Calculations on the gas-phase dissociation TiF4(OH2)⁺ (in loosely held pieces) → TiF4⁺ + H2O with ωB97M-V//ωB97X-D3(BJ) (remark: not checked against measurements; DFT may falsely share the charge between the ion's pieces) yield a dissociation energy at 0 K of 3.05 eV.
Calculations on the gas-phase dissociation InMe3(CO)⁺ → InMe3⁺ + CO with ωB97M-V//ωB97X-D3(BJ) (remark: not checked against measurements) yield a dissociation energy at 0 K of 0.33 eV.
With ωB97M-V//ωB97X-D3(BJ), we obtain for the gas-phase dissociation Hf(EtCp)(NMe2)2⁺ (rearranged) → Hf(NMe2)2⁺ + EtCp (remark: not checked against measurements) a dissociation energy at 0 K of 5.18 eV.
Calculations on the unimolecular decomposition of the free SbF₂Cl cation to Cl + SbF₂⁺ with ωB97M-V//ωB97X-D3(BJ) (remark: not checked against measurements) yield a dissociation energy at 0 K of 0.98 eV.
Calculations on bond cleavage in gaseous C₂F₂⁻ yielding C₂F⁻ and a neutral F atom (parent molecule: difluoroacetylene) with ωB97M-V//ωB97X-D3(BJ) (remark: not checked against measurements) yield a dissociation energy at 0 K of 2.77 eV.
Calculations on the gas-phase dissociation Al(nPr)Cl⁻ → AlCl + nPr⁻ with ωB97M-V//ωB97X-D3(BJ) (remark: not checked against measurements) yield a dissociation energy at 0 K of 2.80 eV.
Calculations on the gas-phase dissociation InMe2(StBu)⁺ → InMe(StBu)⁺ + CH3 with ωB97M-V//ωB97X-D3(BJ) (remark: not checked against measurements) yield a dissociation energy at 0 K of 0.93 eV.
Calculations on the gas-phase dissociation CF2=CH⁻ → CF2C + H⁻ (parent molecule: 2,2-difluorovinyl radical) with ωB97M-V//ωB97X-D3(BJ) (remark: not checked against measurements) yield a dissociation energy at 0 K of 5.47 eV.
With ωB97M-V//ωB97X-D3(BJ), we obtain for the gas-phase dissociation MoO2EtCl⁻ → Mo(O)EtCl⁻ (rearranged) + O (remark: not checked against measurements; unsure, as CCSD(T) disagrees) a dissociation energy at 0 K of 6.00 eV.
With ωB97M-V//ωB97X-D3(BJ), we obtain for the gas-phase dissociation HfCp2H⁺ → HfCp2 + H⁺ (remark: not checked against measurements; a ground state's spin is unsure) a dissociation energy at 0 K of 11.25 eV.
With ωB97M-V//ωB97X-D3(BJ), we obtain for the gas-phase dissociation Zr(MeCp)Me⁺ → Zr(MeCp)⁺ + CH3 (remark: not checked against measurements) a dissociation energy at 0 K of 2.78 eV.
Calculations on the gas-phase dissociation AlEt3⁺ → AlEt2⁺ + C2H5 with ωB97M-V//ωB97X-D3(BJ) (remark: not checked against measurements) yield a dissociation energy at 0 K of 1.06 eV.
With ωB97M-V//ωB97X-D3(BJ), we obtain for bond cleavage in gaseous ScFCl₂⁻ yielding ScCl₂⁻ and a neutral F atom (remark: not checked against measurements) a dissociation energy at 0 K of 6.71 eV.
With ωB97M-V//ωB97X-D3(BJ), we obtain for the gas-phase dissociation InMeCl⁻ → InMe⁻ + Cl (remark: not checked against measurements) a dissociation energy at 0 K of 4.78 eV.
Calculations on the gas-phase dissociation InMe(SMe)⁻ → InMe + SMe⁻ with ωB97M-V//ωB97X-D3(BJ) (remark: not checked against measurements) yield a dissociation energy at 0 K of 1.61 eV.
With ωB97M-V//ωB97X-D3(BJ), we obtain for the gas-phase dissociation CrOCl3⁺ → CrCl3 + O⁺ (remark: not checked against measurements; unsure, as CCSD(T) disagrees; the double hybrid and the other functionals disagree) a dissociation energy at 0 K of 6.99 eV.